We ran DFT-PBE on a two-dimensional structure of ordered In0.5Ga0.5O (two monolayers stacked with a 180° twist, oxygen above indium) (remark: doubtful) and found that its vacuum work function is 7.02 eV.

When a two-dimensional structure of TiS2 (two monolayers stacked with a 180° twist, sulfur above titanium) is calculated with PBE+D3(BJ), the vacuum work function is 5.77 eV.

When a two-dimensional structure of GeSc2Se2Te2 (2L, parallel, top-layer Se over bottom-layer Ge) is calculated with hybrid DFT (HSE06) (remark: doubtful: the step to a band edge, which was taken from another method's bands, may not hold here), the vacuum work function is 5.52 eV.

We ran DFT (LDA) on a sheet of NbS2 (two layers, turned 180°, S over S) and found that its vacuum work function is 6.34 eV.

We ran r2SCAN+D3(BJ) on a two-dimensional structure of SnSTe (2L, parallel, top-layer Te over bottom-layer Sn) (remark: doubtful) and found that its vacuum work function is 5.76 eV.

When a two-dimensional structure of Al2GeI2 (two monolayers stacked with a 180° twist, iodine above aluminum) is calculated with PBE+D3(BJ), the vacuum work function is 4.49 eV.

We ran RPBE+D3 on a two-dimensional structure of SnTe2 (bilayer, parallel stacking, Te above subsurface Te) and found that its vacuum work function is 4.86 eV.

We ran rev-vdW-DF2 on a two-dimensional structure of C (bilayer, 0° twist, C at the hollow site) (remark: doubtful) and found that its vacuum work function is 4.45 eV.

We ran r2SCAN+D3(BJ) on a two-dimensional structure of In2Te3 (2L, parallel, top-layer Te over bottom-layer In) and found that its vacuum work function is 5.47 eV.

We ran optB88-vdW on a two-dimensional structure of PbTl2GeTe2 (2L, θ = 180°, Te atop Te) and found that its vacuum work function is 5.18 eV.

When a sheet of NiSO (two layers, turned 180°, O over S) is calculated with DFT (LDA) (remark: doubtful), the vacuum work function is 5.64 eV.

When a two-dimensional structure of IrO2 (bilayer, parallel stacking, O above subsurface O) is calculated with DFT (LDA), the vacuum work function is 6.55 eV.

When a two-dimensional structure of TiSe2 (bilayer, parallel stacking, Se above subsurface Se) is calculated with DFT (LDA) (remark: doubtful), the vacuum work function is 5.62 eV.

We ran DFT (LDA) on a two-dimensional structure of TaS2 and found that its vacuum work function is 6.25 eV.

We ran vdW-DF on a sheet of VTeSe (two layers, turned 180°, Se over V) (remark: doubtful) and found that its vacuum work function is 4.81 eV.

We ran rev-vdW-DF2 on a two-dimensional structure of NbNI (2L, parallel, top-layer I over bottom-layer Nb) and found that its vacuum work function is 3.80 eV.